First-principles data

formula	symmetry	system	functional	remark	result	lab value
InGaS3	P61	-3% uniaxial strain along [0001]	WC	-	hole effective mass mh* harmonically averaged over directions 1.631 m_e	-
Pb2BO3Br	P321	-	r2SCAN meta-GGA	-	hole effective mass mh* harmonically averaged over directions 1.105 m_e; shear modulus (VRH average) 15.16 GPa; aggregate Young's modulus Y (VRH) 39.51 GPa; elastic constant C11 72.20 GPa; elastic constant C12 42.30 GPa	-
ordered Cd0.2Zn0.8Se	I-4m2, no. 119	-	DFT (PBEsol)	-	hole effective mass mh* harmonically averaged over directions 0.206 m_e	-
thiourea phase V (CH4N2S)	-	-	SG4	-	hole effective mass mh* harmonically averaged over directions 1.431 m_e	-
KAlTe2	P42/m, no. 84	(001) biaxial strain, ε∥ = +3%, ε⊥ = 0	SOGGA	-	hole effective mass mh* harmonically averaged over directions 0.900 m_e; energy difference ΔE with respect to the unstrained lattice 2.897 meV atom⁻¹; avg. in-plane stress (+ = tension) 0.319 GPa	-
BeZnSiGeAs4	C2, no. 5	chemically ordered, C2	r2SCAN meta-GGA	-	hole effective mass mh* harmonically averaged over directions 0.209 m_e; relative energy E_rel (reference: I-4 ordering) -2.958 meV atom⁻¹	-
H4MnAs3NS6	R3, no. 146	(0001) biaxial strain, ε∥ = +2.25%, ε⊥ = 0	r2SCAN meta-GGA	doubtful	hole effective mass mh* harmonically averaged over directions 2.272 m_e	-
C2As2F12N2Te4	P21/c, no. 14	at 0.5 GPa	HSE06+D3	doubtful	hole effective mass mh* harmonically averaged over directions 4.683 m_e	-
C12H10As2Te2	P1, no. 1	-	r²SCAN+D3(BJ)-ATM+SOC	-	hole effective mass mh* harmonically averaged over directions 0.866 m_e	-
face-centered cubic Ar	-	(111) biaxial strain, ε = +1.6%	rVV10	doubtful	hole effective mass mh* harmonically averaged over directions 2.335 m_e	-
C12H10Cl2ZnN2O4	P-1, no. 2	fixed C12H10Cl2HgN2O4 cell	rVV10	-	hole effective mass mh* harmonically averaged over directions 4.506 m_e	-
C5H5Cl3Ti	P21/m, no. 11	at 1 GPa	rVV10	doubtful	hole effective mass mh* harmonically averaged over directions 3.676 m_e	-
AlSiO3	P-31m, no. 162	(0001) biaxial strain, ε = +1.5%	vdW-DF2	-	hole effective mass mh* harmonically averaged over directions 0.948 m_e; energy difference ΔE with respect to the unstrained lattice 5.769 meV atom⁻¹; avg. in-plane stress (+ = tension) 5.088 GPa	-
C20H10N2	P-1, no. 2	-	r²SCAN+D3(BJ)	-	hole effective mass mh* harmonically averaged over directions 2.988 m_e	-
CaBiSe2Br	C2/m, no. 12	(001) biaxial strain, ε∥ = +1.5%, ε⊥ = 0	r2SCAN meta-GGA	-	hole effective mass mh* harmonically averaged over directions 2.197 m_e; energy difference ΔE with respect to the unstrained lattice 2.852 meV atom⁻¹; avg. in-plane stress (+ = tension) 1.024 GPa	-
Se	R-3, no. 148	at 1.5 GPa	HSE06+D3	doubtful	hole effective mass mh* harmonically averaged over directions 1.536 m_e	Se (trigonal, P3121) at ambient pressure: hole mass = 1.4 m_e (density-of-states)